Calculated properties

Compound; System; Method; Remark; Result
hydrogenated amorphous silicon carbon nitride (SiCN:H) with 21 at.% H (model composition Si₄₆N₃₂C₂₆H₂₈); reaction Si-C + NH3 → Si-NH2 + H-C of one molecule with one Si-C bond, at one 1.91 Å bond picked for a low product, with the attacked Si bonded to 2 N and 2 C, and the leaving C to 1 H and 3 Si at angles of 84°, 114° and 122° to the bond, with the molecule beside it, before it reacts; r2SCAN+rVV10; the glass is a bond-switching model; "net Bader charge of the silicon atom under attack 2.95 e; Bader charge on the leaving C atom -2.05 e; partial charge (Bader) on the molecule's N -1.34 e; net Bader charge on the transferring H 0.46 e"
amorphous hydrogenated silicon carbide (a-SiC:H) containing 42 at.% hydrogen (Si₄₀C₄₄H₆₀ model); reaction Si-CH3 + H2O → Si-OH + CH4 of one molecule with one Si-CH3 bond, at one 1.89 Å bond picked as typical, with the attacked Si bonded to 4 C, and the leaving C to 3 H and 1 Si at angles of 104°, 109° and 122° to the bond, in the product; r2SCAN+rVV10; the glass is a bond-switching model; "net Bader charge of the silicon atom under attack 2.92 e; partial charge (Bader) on the molecule's O -1.45 e"
a-SiO₂; reaction Si-O + NH3 → Si-NH2 + H-O of one molecule with one Si-O bond, final state, one representative site with initial d(Si–O) = 1.61 Å and ∠Si–O–Si = 158°, attacked Si neighbors 4 O, leaving O neighbors 2 Si; r2SCAN+rVV10; a learned potential made the glass; "net Bader charge of the silicon atom under attack 3.22 e; Bader charge on the leaving O atom -1.47 e; partial charge (Bader) on the molecule's N -1.67 e; net Bader charge on the transferring H 0.65 e"
p-OSG (SiCOH) with 2 CH3 per 3 Si (cell composition Si₂₇C₁₈O₄₅H₅₄); reaction Si-O + HBr → Si-Br + H-O of one molecule with one Si-O bond, final state, one representative site with initial d(Si–O) = 1.61 Å and ∠Si–O–Si = 143°, attacked Si neighbors 4 O, leaving O neighbors 2 Si; r2SCAN+rVV10; the glass is a bond-switching model; "net Bader charge of the silicon atom under attack 3.15 e; Bader charge on the leaving O atom -1.45 e; partial charge (Bader) on the molecule's Br -0.71 e; net Bader charge on the transferring H 0.63 e"
silicon-rich hydrogenated amorphous silicon nitride (SiN:H) with 13% H (modelled as Si52N56H16); reaction Si-N + H2 → Si-H + H-N of one molecule with one Si-N bond, at one 1.79 Å bond picked as typical, with the attacked Si bonded to 1 H, 2 N and 1 Si, and the leaving N to 3 Si at angles of 108° and 115° to the bond, with the molecule beside it, before it reacts; r2SCAN+rVV10; the glass is a bond-switching model; "net Bader charge of the silicon atom under attack 2.05 e; Bader charge on the leaving N atom -2.29 e; q_Bader(attacking H of the molecule) 0.00 e; net Bader charge on the transferring H -0.04 e"
borosilicate glass with four B to 15 Si (modelled as Si30B8O72); reaction Si-O + H2O → Si-OH + H-O of one molecule with one Si-O bond, at one 1.62 Å bond picked for a low transition state, with the attacked Si bonded to 4 O, and the leaving O to 2 Si at an angle of 149° to the bond, before the molecule comes; r2SCAN+rVV10; the glass is a bond-switching model; "net Bader charge of the silicon atom under attack 3.27 e; Bader charge on the leaving O atom -1.63 e"
amorphous H₁₂Si₁₀₈ (a-Si:H, 10 at.% H); reaction Si-H + HF → Si-F + H2 of one molecule with one Si-H bond, at one 1.5 Å bond picked for a low product, with the attacked Si bonded to 1 H and 3 Si, and the leaving H to 1 Si, before the molecule comes; r2SCAN+rVV10; a learned potential made the glass; "net Bader charge of the silicon atom under attack 0.93 e; Bader charge on the leaving H atom -0.64 e"
amorphous SiN:H network in which H makes up 20% of the atoms (Si₄₄N₆₂H₂₆ cell); reaction Si-N + HF → Si-F + H-N of one molecule with one Si-N bond, at one 1.78 Å bond picked for a low transition state, with the attacked Si bonded to 4 N, and the leaving N to 1 H and 2 Si at angles of 112° and 133° to the bond, before the molecule comes; r2SCAN+rVV10; the glass is a bond-switching model; "net Bader charge of the silicon atom under attack 3.04 e; Bader charge on the leaving N atom -1.94 e"